1. spinel CdAl2S4: DFT-r2SCAN density 3.58 g/cm³, energy above competing phases 22 meV/atom, cohesive energy 4.01 eV/atom [measured: density 3.65 g/cm³ (spinel, high-pressure phase, made at 4.5 GPa and 400 C, X-ray density)]
2. Tb3AlC (Pm-3m): DFT-r2SCAN density 7.26 g/cm³, states at Fermi level 0.137 per eV per atom
3. Ba11Te3Se6F4 (R-3m): r2SCAN+rVV10 density 5.04 g/cm³, energy above competing phases 39 meV/atom, cohesive energy 4.89 eV/atom
4. Cs2Pd4In3 (P-3m1): r2SCAN+rVV10 density 6.34 g/cm³, energy above competing phases 85 meV/atom, cohesive energy 3.41 eV/atom, states at Fermi level 0.48 per eV per atom
5. La3SnN (Pm-3m): DFT-r2SCAN density 6.83 g/cm³, energy above competing phases -39 meV/atom, cohesive energy 5.11 eV/atom, states at Fermi level 0.63 per eV per atom
6. FeB-type HfSi: DFT-r2SCAN density 10.14 g/cm³, energy above competing phases -84 meV/atom, cohesive energy 6.37 eV/atom, states at Fermi level 0.19 per eV per atom [measured: density 10.27 g/cm³ (FeB type)]
7. rhombohedral MoS2: r2SCAN+rVV10 density 4.91 g/cm³, energy above competing phases -259 meV/atom, cohesive energy 5.04 eV/atom [measured: density 5.0098 g/cm³ (3R, single crystal); MoS2 (P63/mmc): cohesive energy 5.13 eV per atom (heats of formation)]
8. ScMo6S8 (P-1): DFT-r2SCAN density 5.04 g/cm³, energy above competing phases -16 meV/atom, cohesive energy 5.11 eV/atom, states at Fermi level 0.22 per eV per atom